DFT results

r²SCAN predicts that ordered In2Si0.5Ge0.5STe2 [Amm2, #38] (P = 1 GPa) (remark: doubtful: this method may have relaxed the cell to another structure than the given one) has a DOS near EF (about ±0.4 eV) of 0.386 states/eV per atom.

HSE predicts that Ta5Mo [P-1, #2] has a DOS near EF (about ±0.4 eV) of 0.888 states/eV per atom.

r²SCAN gives Ca2Rh3Mg [R-3m, #166] (remark: doubtful: the average over energy may be far from the value at the Fermi level itself, and can even change the other way) a DOS near EF (about ±0.4 eV) of 0.819 states/eV per atom.

GGA-PBEsol gives La3Sc2P4As [Immm, #71] a DOS near EF (about ±0.4 eV) of 0.198 states/eV per atom, a Hill shear modulus of 46.10 GPa, a Hill-averaged Young's modulus of 115.9 GPa, a highest Γ-point phonon frequency of the simulation cell of 308.1 cm⁻¹, a mixing enthalpy with respect to Immm La5P4As and Immm Sc5P4As of 117.1 meV per atom and a Hill-averaged Poisson ratio of 0.258.

SCAN gives W4GeSi7 [Pmm2] a DOS near EF (about ±0.4 eV) of 0.108 states/eV per atom.

DFT-LDA predicts that Ti3MgN2 [P63/mmc, #194] has a DOS near EF (about ±0.4 eV) of 0.523 states/eV per atom.

GGA-PBEsol predicts that Ta2NbC3 [P4/nmm, #129] has a DOS near EF (about ±0.4 eV) of 0.312 states/eV per atom.

LAK gives Mg2Au2Al [C2/m] a DOS near EF (about ±0.4 eV) of 0.270 states/eV per atom.

r2SCAN+D3(BJ)-ATM gives ZrSnSe4 [P2/m] a DOS near EF (about ±0.4 eV) of 0.231 states/eV per atom and a mixing enthalpy with respect to R-3m SnSe2 and R-3m ZrSe2 of 59.52 meV per atom.

r2SCAN+rVV10 gives Sc3RuLi2 [P4/mmm] a DOS near EF (about ±0.4 eV) of 0.766 states/eV per atom, a spin polarization near the Fermi level of 15.68 % and a maximum local spin moment of 0.519 μB.

DFT-LDA gives Zr3V3C2N4 [P3m1, #156] a DOS near EF (about ±0.4 eV) of 0.527 states/eV per atom.

HSE predicts that ordered HfSi0.5Ge0.5 [Pmn21, #31] has a DOS near EF (about ±0.4 eV) of 0.194 states/eV per atom, a Hill shear modulus of 88.12 GPa, a Hill-averaged Young's modulus of 220.9 GPa, a highest Γ-point phonon frequency of the simulation cell of 357.2 cm⁻¹, a mixing enthalpy with respect to Pnma HfSi and Pnma HfGe of 10.08 meV per atom and a Hill-averaged Poisson ratio of 0.254.

rVV10 gives VSn [I4/mmm, #139] a DOS near EF (about ±0.4 eV) of 0.770 states/eV per atom.

r²SCAN gives AgPSe [Pnma, #62] a DOS near EF (about ±0.4 eV) of 0.118 states/eV per atom.

r²SCAN predicts that LaNiB2 [Amm2, #38] has a DOS near EF (about ±0.4 eV) of 0.516 states/eV per atom, a Hill shear modulus of 50.74 GPa, a Hill-averaged Young's modulus of 133.2 GPa, a highest Γ-point phonon frequency of the simulation cell of 1013 cm⁻¹, a Hill-averaged Poisson ratio of 0.312 and an isotropic aggregate VP of 5.619 km s⁻¹.

HSE gives Sc2NiZn [P4/mmm, #123] a DOS near EF (about ±0.4 eV) of 0.506 states/eV per atom and a highest Γ-point phonon frequency of the simulation cell of 247.7 cm⁻¹.